DFT results

compound & case & theory & remark & lg of the substrate-to-substrate uptake rate ratio, W(110) divided by Si3N4, T = 150 °C & lg of the substrate-to-substrate uptake rate ratio, W(110) divided by Si3N4, T = 250 °C & lg of the substrate-to-substrate uptake rate ratio, W(110) divided by Si3N4, T = 350 °C \\
\hline
bare W(110) versus amorphous Si3N4 with 4.3 NH2 and 4.3 NH per nm² & initial uptake of bis(tert-butylimido)bis(dimethylamido)molybdenum with no inhibitor, precursor at 10 Pa & transition-state theory on optB88-vdW//r²SCAN+rVV10 (no better than guessing on published processes) & r2SCAN+rVV10 missed its lab check on sticking probabilities; first steps on ideal surfaces, not a film's selectivity; one patch of a glass that a learned potential made; the slab has a lower form; this approach missed its lab check on selectivity; uptake on W(110) may be too high & 2.8 & 4.0 & 4.8 \\